First-principles data

CaAl2Si2-type BaMg2As2 in P-3m1 / DFT (PBE) / density: 4.074 g/cm³ / mean distance to the nearest neighbour: 2.850 Å / lattice constant a: 4.512 Å / lattice constant c: 7.765 Å / mean distance from the Ba site to its 6 nearest neighbours: 3.354 Å
B5AlN6 in R3, uniaxially strained by +1% along [0001] / GFN1-xTB (tight binding) / volume: 6.8 Å³/atom